DFT results

Hf3ZrO8 [No. 25], niobium dopant on a hafnium site (site 2 of 2), 1/6 substitution | MACE-MPA-0 (machine-learned potential) | substitution energy E_sub 2.92 eV
LaCuOS [P4/nmm], Sb substituting for S, 1 in 8 | PET-OMat-S (machine-learned potential) | substitution energy E_sub 2.07 eV